r2SCAN gives a Ga atom (neighbours O at 1.82, 1.86, 1.87 and 1.91 Å; nearest metal In at 3.16 Å; 2.28 Å from the defect) at an O vacancy (charge +2; the missing O was bonded to 2 Ga and 1 Zn; nearest metals Zn at 2.0 Å, Ga at 2.3 Å, Ga at 2.6 Å, In at 3.0 Å and Ga at 3.7 Å) in amorphous In-Ga-Zn oxide (In:Ga:Zn = 1:4:1) (remark: not checked against measurements; a learned potential made the glass; includes a lasting rearrangement of the glass; without the cell's charged background, about 0.2 eV higher per unit of positive charge; with the core hole its sign may differ) an initial-state chemical shift of the Ga 1s binding energy from its mean in the defect-free film of -0.28 eV and an initial-state Ga 1s core-level binding energy shift relative to the same atom in the defect-free structure of 0.22 eV.
r2SCAN predicts that a Ga atom (bonded to 4 O; 3.35 Å from the defect) at interstitial H (charge -1; as a hydroxyl; nearest metals Zn at 2.3 Å, Ga at 2.4 Å, Ga at 2.5 Å, Zn at 2.6 Å and Ga at 3.3 Å) in a-GaZnO (Ga:Zn = 2:1) (remark: not checked against measurements; a learned potential made the glass; it may ionize in a larger cell; metals trap two of the electrons; without the cell's charged background, about 0.2 eV higher per unit of positive charge; with the core hole its sign may differ) has an initial-state chemical shift of the Ga 1s binding energy from its mean in the defect-free film of -0.05 eV and an initial-state Ga 1s core-level binding energy shift relative to the same atom in the defect-free structure of -0.27 eV.
r2SCAN predicts that a Ga atom (bonded to 4 O; 2.56 Å from the defect) at an O vacancy holding two H (charge +2; as one H on metal and a hydroxyl; the missing O was bonded to 2 Ga and 1 Zn; nearest metals Ga at 1.9 Å, Ga at 1.9 Å, Ga at 3.5 Å, Zn at 3.8 Å and Ga at 3.8 Å) in amorphous Ga-Zn oxide (Ga:Zn = 1:1) (remark: not checked against measurements; a learned potential made the glass; includes a lasting rearrangement of the glass; without the cell's charged background, about 0.2 eV higher per unit of positive charge; with the core hole its sign may differ) has an initial-state chemical shift of the Ga 1s binding energy from its mean in the defect-free film of 0.39 eV and an initial-state Ga 1s core-level binding energy shift relative to the same atom in the defect-free structure of 0.52 eV.
r2SCAN gives a Ga atom (bonded to 5 O; 2.65 Å from the defect) at an O vacancy with one H 2.4 Å away (charge -1; as H on metal; the missing O was bonded to 4 Ga; the metals nearest to the vacant site are Ga at 1.2 Å, Ga at 1.5 Å, Ga at 3.2 Å, Ga at 3.4 Å and Ga at 3.4 Å) in amorphous Ga2O3 (remark: not checked against measurements; a learned potential made the glass; metals trap two of the electrons; without the cell's charged background, about 0.2 eV higher per unit of positive charge; with the core hole its sign may differ) an initial-state chemical shift of the Ga 1s binding energy from its mean in the defect-free film of -0.03 eV and an initial-state Ga 1s core-level binding energy shift relative to the same atom in the defect-free structure of -0.09 eV.